| Compound | Space group | Case | Functional | Remark | Result |
|---|---|---|---|---|---|
| CaAgF₃(112̄0) surface | R3c, no. 161 | 5.9 Å thick layer | r2SCAN | - | electron affinity 2.99 eV |
| NiCuAl2 | Fm-3m | - | PBEsol | - | bulk modulus 155 GPa |
| PtS₂O₈ | C2/m, no. 12 | Al replacing Pt (AlPt), substituted fraction x = 1/4 | HSE06+D3(BJ) | - | computed widest gap near the Fermi level 2.944 eV; computed gap between filled and empty levels 0.450 eV; net spin moment of the cell 1 μB; largest spin moment on one atom 0.326 μB |
| In₄NP₃ | Pmm2, no. 25 | neutral antisite P on the N sublattice (PN), 32 atoms per supercell, pure elements as reference | HSE06 | - | defect formation energy -1.38 eV |
| NbRhNi₂ | Pmmn, no. 59 | - | SOGGA | - | density of states within about 0.2 eV of the Fermi level 0.488 states/eV per atom |
| CrIrAl₂(110) surface | Fm3̄m, no. 225 | 6.4 Å thick layer | BEEF-vdW | - | density of states within about 0.2 eV of the Fermi level 0.490 states/eV per atom; largest spin moment on one atom 3.243 μB |
| Hf₃ZrPt₄Ga₂Bi₂ | C2, no. 5 | - | PET-OMAD-S (machine-learned potential) | - | bulk modulus 138 GPa |
| HgZn₃Se₂Te₂ | R3m, no. 160 | Cd replacing Zn (CdZn) (site 2 of 3), substituted fraction x = 1/12 | HSE06 | - | substitution energy 0.00 eV |
| Ti₃W₄ | - | film with its surfaces parallel to the (0001) planes, approx. thickness: 13 Å, orientation: {111} (parent cubic basis), substitution: Ta for outermost W | HSE06 | - | computed band gap 0.00 eV |
| Zr3Fe2Cu | P4/mmm | (101) surface, 8.9 Å film | HSE06 | - | computed band gap 0.00 eV |
| Li₂UMo₂O₁₀ | P1̄, no. 2 | neutral O vacancy (VO) (site 1 of 5), 30-atom simulation cell | r2SCAN | - | largest shift of a host atom 0.544 Å |
| SrIrCoB₂(100) surface | I4̄m2, no. 119 | 7.5 Å thick layer | HSE12s | doubtful: it includes the strain energy of another functional's geometry | surface energy 2.11 J/m2 |